| Compound | Symmetry | System | Theory | Remark | Result |
|---|---|---|---|---|---|
| ordered In₀.₅Ga₀.₅S | - | nanosheet, lattice fixed to that of InGaSe₂ | DFT (PBEsol) | doubtful | E_vac − E_VBM 6.22 eV |
| NbP (niobium phosphide) | I4₁md | uniaxially strained by -2% along [110] | DFT (PBEsol) | - | cell volume per atom 15.4 Å³ per atom |
| Al₅B₂P₇ | Imm2 | - | DFT (PBEsol) | - | hole effective mass mh* harmonically averaged over directions 0.326 m₀ |
| CuAu-I Al₀.₅Ga₀.₅As | - | - | DFT (LDA) | doubtful | one-third of the trace of the high-frequency dielectric tensor 11.38 |
| TiMoC₂ (titanium molybdenum carbide) | R3̄m | - | DFT (PBEsol) | - | cell volume per atom 10.0 Å³ per atom |
| ordered CdS₀.₅Te₀.₅ | P4̄m2 | - | GW (G₀W₀@PBE) | - | computed energy band gap 1.10 eV |
| ordered InSe₀.₂₅S₀.₇₅ | P1 | -1.5% (001) biaxial strain | r²SCAN+D4 | - | hole effective mass mh* harmonically averaged over directions 0.360 m₀ |
| TaReS₄ (tantalum rhenium sulfide) | - | nanosheet | DFT (LDA) | - | CBM depth below vacuum 4.54 eV |